DFT results

double perovskite Cs2AgInF6, (110) surface, t_film = 6.4 Å | DFT-PBEsol | ⟨d_NN⟩: 2.271 angstrom | distance between the top and bottom atomic planes of the slab: 5.587 angstrom | shortest interatomic distance: 2.013 angstrom
PbFCl (P63/mmc), (11-20) surface, t_film = 4.3 Å | DFT-r2SCAN | ionisation energy: 7.19 eV
ScAlIn2O6 (R3) | mBJ | CBM effective mass: 0.41 m₀
ordered Sn0.75Si0.25C (P-43m) | HSE06@PBE | computed energy band gap: 2.43 eV
Ca2NiH4 (Cmmm), Pb(Ca), 1-in-8 replacement | DFT-PBEsol | substitution energy: 1.37 eV
D03 Fe3Al, In(Al), 1-in-8 replacement | DFT-PBEsol | unit-cell edge length a: 5.696 angstrom | doped-site bond distance d_avg, averaged over the 8 nearest neighbours: 2.542 angstrom | relative change in mean atomic volume: 1.922 %
TaAsP (C2/m) | DFT-PBEsol | formation enthalpy: -0.64 eV atom⁻¹
MoSiC2 (P63mc), (11-20) surface, 4.6 Å film | DFT (LDA) | work function φ: 4.93 eV
TaNb2CN2 (P-6m2), at a (0001) biaxial strain of +1.5%, indices referred to the ordered structure's axes | DFT-PBEsol | unit-cell edge length a: 3.006 angstrom | cell parameter along the c axis: 8.522 angstrom
InAlO3 (R32) | DFT-r2SCAN (remark: doubtful: it includes the strain energy of another functional's geometry) | formation enthalpy: -2.46 eV atom⁻¹
Sn2CGe (R3m) | DFT-PBEsol | unit-cell edge length a: 3.896 angstrom | cell parameter along the c axis: 19.92 angstrom | mass per unit volume: 6.129 g/cm3 | ⟨d_NN⟩: 2.318 angstrom | mean Sn NN distance: 2.264 angstrom
ThGe2 (Cmmm, orthorhombic), substitutional barium impurity at the thorium site, 25% Ba | DFT-r2SCAN | density of electronic states g(E) within roughly 0.4 eV on either side of the Fermi level: 0.418 states/eV per atom
Zn2Hg2S3Se (Pmm2) | PET-MAD-S 1.6 (machine-learned potential) | bulk modulus: 62 GPa
Fe6AlAsN2 (I-42m) | DFT-PBE | computed energy band gap: 0.00 eV
K2NaCl3 (P-3m1), Hg(Na), 1-in-4 replacement | DFT-PBE | substitution energy: 3.44 eV
B20 CoSi, (001) surface, t_film = 4.4 Å | PET-OMat-S (machine-learned potential) | specific surface energy: 1.91 J m-2
ordered Mg0.5Cd0.5Se (R3m), (11-20) surface, t_film = 4.3 Å | HSE06@PBE | computed smallest valence-to-conduction band gap at the same k-point: 3.321 eV
ordered Hf0.5Zr0.5O2 (P21) | SevenNet-l3i5 (machine-learned potential) | formation enthalpy: -3.45 eV atom⁻¹
CdI2-type FeBr2, freestanding sheet, 4-layer stack | rVV10 | density of electronic states g(E) within roughly 0.2 eV on either side of the Fermi level: 0.986 states/eV per atom | near-E_F spin polarization: -100 % | largest single-site spin moment (m_max): 3.468 Bohr magnetons
reidite (ZrSiO4), (001) surface, t_film = 10.6 Å | HSE06@PBE | electron affinity: 2.58 eV
TaAl (R-3m), V(Al) (q = 0), Ta-rich limit, 32-atom supercell | MACE-MPA-0 (machine-learned potential) | energy of formation: 2.12 eV
In4AlAs5 (R3m) | PET-OMAD-S (machine-learned potential) | formation enthalpy: -0.23 eV atom⁻¹
CdZnTe2 (R3m), (11-20) surface, 6.6 Å film | PBE0@PBE | electron affinity: 3.10 eV
Cs2Zn2B2As3PO16 (P1) | MACE-MPA-0 (machine-learned potential) | formation enthalpy: -1.95 eV atom⁻¹